DFT results

## HfZrTi2O8 in C222, +1.5% biaxial strain in the (001) plane
GGA-PBEsol results
longest center-to-vertex distance in the Ti coordination polyhedron: 1.981 Å
strain perpendicular to the (001) plane: -1.795 %

## rhombohedral Sb in R-3m
MACE-MPA-0 (machine-learned potential) results
remark: doubtful: it relaxed to a cell whose proportions differ from the given one's by over 8%
highest Γ-point phonon frequency of the simulation cell: 163.4 cm⁻¹

## ScInAlN3 in Cm
PET-OMAD-S (machine-learned potential) results
remark: without LO-TO splitting
maximum zone-center phonon frequency (no LO-TO splitting): 727 cm⁻¹

## TbCoGa5 in P4/mmm, +2.4% biaxial strain in the (100) plane
GGA-PBE results
density of states within about 0.2 eV of the Fermi energy: 0.954 states/eV per atom
electron spin polarization in an energy window around E_F: -68.43 %
highest spin moment of any atom: 5.728 μB
E_strain: 11.12 meV atom⁻¹
average of the two in-plane principal stresses (tension taken as positive): 4.002 GPa